{"formula": "Zn₆TiMg", "sg": "P4/mmm", "case": "neutral Mg-on-Ti antisite, 32-atom cell, from the pure elements", "xc": "hybrid DFT (HSE06)", "remark": "doubtful: it includes the strain energy of another functional's geometry", "formation enthalpy [eV]": 0.45}
{"formula": "AlFeLa₂O₆", "sg": "I4/m", "case": "neutral vacancy on the La sublattice, 40-atom cell", "xc": "SOGGA11-X", "remark": "not the ground state", "net magnetic moment of the simulation cell (spin only) [μ_B]": 9, "maximum atom-resolved spin moment [μ_B]": 2.485}
{"formula": "Au₅Hf", "sg": "C2/m", "case": "(1 0 0)-oriented surface, 4.4 Å film", "xc": "DFT (PBEsol)", "N(E) within ~0.2 eV of E_F [states/eV per atom]": 0.522}
{"formula": "Ga₆Cu₄La", "sg": "P6̄m2", "case": "neutral vacancy on the Cu sublattice (9-fold site), 33-atom cell", "xc": "HISS", "N(E) within ~0.4 eV of E_F [states/eV per atom]": 0.268}